Simulation summary

α-cristobalite SiO2(101) with 4.9 single silanols per nm², band of the antisymmetric C-H stretch of CH2 bonded to C and Zn (one mode per cell) at the reacting site after the step O-SiMe3* + ZnEt2 → O-ZnEt* + SiMe3Et (earlier: SiMe3(NMe2) binds at O-H and loses NMe2 as HNMe2), 1.6 nm² cell by r2SCAN+rVV10 (remark: not checked against measurements; the product may have lower forms) => I_IR per cell (E ⊥ surface) 1.6 km/mol